DFT results

Calculations on the (0001) surface of Zr5Al2C3 (R-3m) with RPBE (remark: on the Zr side of (0001), next to Zr) yield an energy of H2's fragments side by side in RPBE of -2.10 eV.
Calculations on the Zr<sub>2</sub>Ta<sub>3</sub>Si<sub>4</sub> (100) surface (P2<sub>1</sub>/c, no. 14) with RPBE (remark: on (100), next to Si, Ta and Zr) yield an energy of H2's fragments side by side in RPBE of -0.56 eV.